formula, case, theory, remark, result
gas-phase reaction Zr(NMe2)4(NH3) → Zr(NMe2)4 + NH3, -, a collision-limit estimate on CCSD(T)//PBE0-D3(BJ), not checked against measurements, "maximum possible log10 k∞ at 200 °C, k∞ in s⁻¹ 12.7"
the gas-phase reaction ZrF4(PH3) → ZrF4 + PH3, -, a collision-limit estimate on ωB97M(2)//PBE0-D3(BJ), not checked against measurements, "maximum possible log10 k∞ at 200 °C, k∞ in s⁻¹ 12.2; maximum possible log10 k∞ at 300 °C, k∞ in s⁻¹ 12.9"
gas-phase reaction W(C2Me2)(CO)5 → W(C2Me2)(CO)4 + CO, C2Me2: 2-butyne, a collision-limit estimate on CCSD(T)//PBE0-D3(BJ), not checked against measurements, "maximum possible log10 k∞ at 200 °C, k∞ in s⁻¹ 8.9; maximum possible log10 k∞ at 300 °C, k∞ in s⁻¹ 10.4; maximum possible log10 k∞ at 400 °C, k∞ in s⁻¹ 11.3"
gas-phase reaction BiCl2(NH2) → BiCl2 + NH2, -, a collision-limit estimate on CCSD(T)//PBE0-D3(BJ), not checked against measurements, "maximum possible log10 k∞ at 200 °C, k∞ in s⁻¹ -8.1; maximum possible log10 k∞ at 300 °C, k∞ in s⁻¹ -3.6; maximum possible log10 k∞ at 400 °C, k∞ in s⁻¹ -0.4"
gas-phase reaction AlI2 → AlI + I, -, a collision-limit estimate on CCSD(T)//PBE0-D3(BJ), not checked against measurements, "maximum possible log10 k∞ at 200 °C, k∞ in s⁻¹ -2.2; maximum possible log10 k∞ at 300 °C, k∞ in s⁻¹ 0.8; maximum possible log10 k∞ at 400 °C, k∞ in s⁻¹ 2.9"
the gas-phase reaction Ti(NMe2)3(Me-amd) → Ti(NMe2)3 + Me-amd, "Me-amd: N,N'-dimethylacetamidinato", a collision-limit estimate on CCSD(T)//PBE0-D3(BJ), not checked against measurements; the program warned about an electronic state, "maximum possible log10 k∞ at 200 °C, k∞ in s⁻¹ -26.1; maximum possible log10 k∞ at 300 °C, k∞ in s⁻¹ -18.0; maximum possible log10 k∞ at 400 °C, k∞ in s⁻¹ -12.4"
the gas-phase reaction Hf(NMe2)3(NC4H8) → Hf(NMe2)3 + NC4H8, NC4H8: pyrrolidino, a collision-limit estimate on PBE0-D3(BJ), not checked against measurements, "maximum possible log10 k∞ at 200 °C, k∞ in s⁻¹ -21.4; maximum possible log10 k∞ at 300 °C, k∞ in s⁻¹ -14.3; maximum possible log10 k∞ at 400 °C, k∞ in s⁻¹ -9.2"
gas-phase reaction [CuCl]2 → 2 CuCl, -, a collision-limit estimate on PBE0-D3(BJ), not checked against measurements, "maximum possible log10 k∞ at 200 °C, k∞ in s⁻¹ -6.3; maximum possible log10 k∞ at 300 °C, k∞ in s⁻¹ -2.3; maximum possible log10 k∞ at 400 °C, k∞ in s⁻¹ 0.5"
gas-phase reaction AlMe2Cl(SMe2) → AlMe2Cl + Me2S, -, a collision-limit estimate on CCSD(T)//PBE0-D3(BJ), not checked against measurements, "maximum possible log10 k∞ at 200 °C, k∞ in s⁻¹ 9.0; maximum possible log10 k∞ at 300 °C, k∞ in s⁻¹ 10.6; maximum possible log10 k∞ at 400 °C, k∞ in s⁻¹ 11.7"
the gas-phase reaction YCl2 → YCl + Cl, -, a collision-limit estimate on CCSD(T)//PBE0-D3(BJ), not checked against measurements, "maximum possible log10 k∞ at 200 °C, k∞ in s⁻¹ -35.7; maximum possible log10 k∞ at 300 °C, k∞ in s⁻¹ -26.8; maximum possible log10 k∞ at 400 °C, k∞ in s⁻¹ -20.6"
gas-phase reaction InCl2(OH) → InCl2 + OH, -, a collision-limit estimate on r²SCAN-D4//PBE0-D3(BJ), not checked against measurements, "maximum possible log10 k∞ at 200 °C, k∞ in s⁻¹ -18.5; maximum possible log10 k∞ at 300 °C, k∞ in s⁻¹ -12.2; maximum possible log10 k∞ at 400 °C, k∞ in s⁻¹ -7.8"
gas-phase reaction Hf(SiCl3)(NMe2)3 → Hf(NMe2)3 + SiCl3, -, a collision-limit estimate on PBE0-D3(BJ), not checked against measurements, "maximum possible log10 k∞ at 200 °C, k∞ in s⁻¹ -16.7; maximum possible log10 k∞ at 300 °C, k∞ in s⁻¹ -10.2; maximum possible log10 k∞ at 400 °C, k∞ in s⁻¹ -5.7"
gas-phase reaction TiF(OMe)3 → Ti(OMe)3 + F, -, a collision-limit estimate on PBE0-D3(BJ), not checked against measurements, "maximum possible log10 k∞ at 200 °C, k∞ in s⁻¹ -41.9; maximum possible log10 k∞ at 300 °C, k∞ in s⁻¹ -31.2; maximum possible log10 k∞ at 400 °C, k∞ in s⁻¹ -23.7"
the gas-phase reaction InMe2(OSiH3) → InMe2 + OSiH3, -, a collision-limit estimate on PBE0-D3(BJ), not checked against measurements, "maximum possible log10 k∞ at 200 °C, k∞ in s⁻¹ -26.0; maximum possible log10 k∞ at 300 °C, k∞ in s⁻¹ -18.2; maximum possible log10 k∞ at 400 °C, k∞ in s⁻¹ -12.7"
gas-phase reaction VBr2 → VBr + Br, -, a collision-limit estimate on ωB97M-V//PBE0-D3(BJ), "not checked against measurements; unsure, as CCSD(T) disagrees", "maximum possible log10 k∞ at 200 °C, k∞ in s⁻¹ -25.6; maximum possible log10 k∞ at 300 °C, k∞ in s⁻¹ -18.2; maximum possible log10 k∞ at 400 °C, k∞ in s⁻¹ -13.0"
gas-phase reaction LiCp → Li + Cp, -, a collision-limit estimate on ωB97M-V//PBE0-D3(BJ), not checked against measurements, "maximum possible log10 k∞ at 200 °C, k∞ in s⁻¹ -22.2; maximum possible log10 k∞ at 300 °C, k∞ in s⁻¹ -15.2; maximum possible log10 k∞ at 400 °C, k∞ in s⁻¹ -10.3"
gas-phase reaction B(OH) → B + OH, -, a collision-limit estimate on ωB97M(2)//PBE0-D3(BJ), not checked against measurements, "maximum possible log10 k∞ at 200 °C, k∞ in s⁻¹ -56.7; maximum possible log10 k∞ at 300 °C, k∞ in s⁻¹ -43.9; maximum possible log10 k∞ at 400 °C, k∞ in s⁻¹ -35.0"
gas-phase reaction Ru(CO)4(CNMe) → Ru(CO)4 + CNMe, CNMe: methyl isocyanide, a collision-limit estimate on PBE0-D3(BJ), not checked against measurements, "maximum possible log10 k∞ at 200 °C, k∞ in s⁻¹ -0.7; maximum possible log10 k∞ at 300 °C, k∞ in s⁻¹ 2.6; maximum possible log10 k∞ at 400 °C, k∞ in s⁻¹ 4.9"
gas-phase reaction SnMe3(nPr) → SnMe3 + nPr, -, a collision-limit estimate on ωB97M(2)//PBE0-D3(BJ), not checked against measurements, "maximum possible log10 k∞ at 200 °C, k∞ in s⁻¹ -11.7; maximum possible log10 k∞ at 300 °C, k∞ in s⁻¹ -6.2; maximum possible log10 k∞ at 400 °C, k∞ in s⁻¹ -2.4"
gas-phase reaction SeCl(SH) → SeCl + SH, -, a collision-limit estimate on r²SCAN-D4//PBE0-D3(BJ), not checked against measurements, "maximum possible log10 k∞ at 200 °C, k∞ in s⁻¹ -9.8; maximum possible log10 k∞ at 300 °C, k∞ in s⁻¹ -5.2; maximum possible log10 k∞ at 400 °C, k∞ in s⁻¹ -2.0"
gas-phase reaction SeClI → SeCl + I, -, a collision-limit estimate on r²SCAN-D4//PBE0-D3(BJ), not checked against measurements; spin-orbit coupling is treated only roughly, "maximum possible log10 k∞ at 200 °C, k∞ in s⁻¹ -2.2; maximum possible log10 k∞ at 300 °C, k∞ in s⁻¹ 0.8; maximum possible log10 k∞ at 400 °C, k∞ in s⁻¹ 2.9"
gas-phase reaction Pd(CO)2 → Pd(CO) + CO, -, a collision-limit estimate on CCSD(T)//PBE0-D3(BJ), not checked against measurements, "maximum possible log10 k∞ at 200 °C, k∞ in s⁻¹ 1.8; maximum possible log10 k∞ at 300 °C, k∞ in s⁻¹ 4.4; maximum possible log10 k∞ at 400 °C, k∞ in s⁻¹ 6.2"
the gas-phase reaction NbCl5(OMe2) → NbCl5 + Me2O, -, a collision-limit estimate on PBE0-D3(BJ), not checked against measurements, "maximum possible log10 k∞ at 200 °C, k∞ in s⁻¹ 10.7; maximum possible log10 k∞ at 300 °C, k∞ in s⁻¹ 11.9; maximum possible log10 k∞ at 400 °C, k∞ in s⁻¹ 12.7"
gas-phase reaction WHF5 → WF5 + H, -, a collision-limit estimate on r²SCAN-D4//PBE0-D3(BJ), not checked against measurements, "maximum possible log10 k∞ at 200 °C, k∞ in s⁻¹ -7.5; maximum possible log10 k∞ at 300 °C, k∞ in s⁻¹ -3.2; maximum possible log10 k∞ at 400 °C, k∞ in s⁻¹ -0.1"